BaB2S4 in Cc was studied in r2SCAN meta-GGA, where its rms displacement along one axis at 0 K (Ba) equals 0.045 Å, its rms displacement along one axis at 0 K (B) equals 0.060 Å and its rms displacement along one axis at 0 K (S) equals 0.056 Å.
LaGa2Al2 in I4/mmm was studied in r2SCAN meta-GGA, where its rms displacement along one axis at 0 K (La) equals 0.037 Å, its rms displacement along one axis at 0 K (Ga) equals 0.044 Å and its rms displacement along one axis at 0 K (Al) equals 0.056 Å.
Within r²SCAN+rVV10, RbCdCl3 in Pnma is found to have a rms displacement along one axis at 0 K (Rb) of 0.054 Å, a rms displacement along one axis at 0 K (Cd) of 0.046 Å and a rms displacement along one axis at 0 K (Cl) of 0.061 Å.
SnW2O8 in P2/c was studied in r2SCAN meta-GGA, where its rms displacement along one axis at 0 K (Sn) equals 0.031 Å, its rms displacement along one axis at 0 K (W) equals 0.027 Å and its rms displacement along one axis at 0 K (O) equals 0.054 Å.
Within r2SCAN meta-GGA, Sm2O2(CN2) in P-3m1 is found to have a rms displacement along one axis at 0 K (Sm) of 0.031 Å, a rms displacement along one axis at 0 K (C) of 0.058 Å, a rms displacement along one axis at 0 K (O) of 0.053 Å and a rms displacement along one axis at 0 K (N) of 0.065 Å.
Within r²SCAN+U, BaMg4Mn6O15 in Im-3m is found to have a rms displacement along one axis at 0 K (Ba) of 0.055 Å, a rms displacement along one axis at 0 K (Mg) of 0.048 Å, a rms displacement along one axis at 0 K (Mn) of 0.036 Å and a rms displacement along one axis at 0 K (O) of 0.055 Å.
Within r²SCAN+U, NiP2O6 in C2/c is found to have a rms displacement along one axis at 0 K (Ni) of 0.039 Å, a rms displacement along one axis at 0 K (P) of 0.039 Å and a rms displacement along one axis at 0 K (O) of 0.056 Å.
Within r2SCAN meta-GGA, Sr2Cu2TeO6Br2 in P21/c is found to have a rms displacement along one axis at 0 K (Sr) of 0.046 Å, a rms displacement along one axis at 0 K (Cu) of 0.041 Å, a rms displacement along one axis at 0 K (Te) of 0.030 Å, a rms displacement along one axis at 0 K (Br) of 0.052 Å and a rms displacement along one axis at 0 K (O) of 0.055 Å.
Within r2SCAN meta-GGA, ZnGeF6 in P-31c is found to have a rms displacement along one axis at 0 K (Zn) of 0.043 Å, a rms displacement along one axis at 0 K (Ge) of 0.036 Å and a rms displacement along one axis at 0 K (F) of 0.060 Å.
Within r2SCAN meta-GGA, Dy2CuB8O16 in P21/c is found to have a rms displacement along one axis at 0 K (Dy) of 0.031 Å, a rms displacement along one axis at 0 K (Cu) of 0.040 Å, a rms displacement along one axis at 0 K (B) of 0.051 Å and a rms displacement along one axis at 0 K (O) of 0.056 Å.
Within r²SCAN+U, Mg4MnO5 in C2/m is found to have a rms displacement along one axis at 0 K (Mg) of 0.048 Å, a rms displacement along one axis at 0 K (Mn) of 0.040 Å and a rms displacement along one axis at 0 K (O) of 0.052 Å.
Within r2SCAN meta-GGA, Sr2GeO4 in Pna21 is found to have a rms displacement along one axis at 0 K (Sr) of 0.041 Å, a rms displacement along one axis at 0 K (Ge) of 0.036 Å and a rms displacement along one axis at 0 K (O) of 0.062 Å.
antifluorite Na2Se was studied in r²SCAN+rVV10, where its rms displacement along one axis at 0 K (Na) equals 0.071 Å and its rms displacement along one axis at 0 K (Se) equals 0.047 Å.
Within r2SCAN meta-GGA, A15 Ta3Sn is found to have a rms displacement along one axis at 0 K (Ta) of 0.031 Å and a rms displacement along one axis at 0 K (Sn) of 0.033 Å.
SrAg2RhF8 in P2/m was studied in r2SCAN meta-GGA, where its rms displacement along one axis at 0 K (Ag) equals 0.045 Å, its rms displacement along one axis at 0 K (Sr) equals 0.045 Å, its rms displacement along one axis at 0 K (Rh) equals 0.036 Å and its rms displacement along one axis at 0 K (F) equals 0.066 Å.
CdIn2Se4 in I-42m was studied in r²SCAN+rVV10, where its rms displacement along one axis at 0 K (Cd) equals 0.047 Å, its rms displacement along one axis at 0 K (In) equals 0.042 Å and its rms displacement along one axis at 0 K (Se) equals 0.046 Å.